formula, space group, functional, result
Pb2KF5, No. 44, hybrid DFT (HSE06), calculated E_g (direct) 5.64 eV
CdBiO2Br, No. 63, hybrid DFT (HSE06), calculated E_g (direct) 3.13 eV
antiperovskite Na3OI, -, hybrid DFT (HSE06), calculated E_g (direct) 3.56 eV
AlScCO, No. 156, hybrid DFT (HSE06), calculated E_g (direct) 3.59 eV
BaNa2SiTe4, No. 121, hybrid DFT (HSE06), calculated E_g (direct) 1.27 eV
TaAg2NaS4, No. 121, hybrid DFT (HSE06), calculated E_g (direct) 3.05 eV
PbGe3Se4, Pm, hybrid DFT (HSE06), calculated E_g (direct) 1.25 eV
Hg3Se2F2, No. 199, r2SCAN+rVV10, calculated E_g (direct) 2.39 eV
VAu3Te4, No. 215, hybrid DFT (HSE06), calculated E_g (direct) 1.23 eV
HfCs2O3, No. 63, hybrid DFT (HSE06), calculated E_g (direct) 5.40 eV; density ρ 6.27 g/cm³; decomposition energy (negative if stable) -59 meV per atom
beta-lithium stannate, -, hybrid DFT (HSE06), calculated E_g (direct) 5.22 eV
SrS2 (strontium disulfide), No. 140, hybrid DFT (HSE06), calculated E_g (direct) 3.04 eV
half-Heusler titanium nickel tin, -, DFT (r2SCAN), calculated E_g (direct) 1.36 eV
beta-SrBr2, Fm-3m, DFT (r2SCAN), calculated E_g (direct) 5.00 eV
SnLuKO4, No. 14, hybrid DFT (HSE06), calculated E_g (direct) 4.07 eV
LiNbCl6, R-3, hybrid DFT (HSE06), calculated E_g (direct) 3.24 eV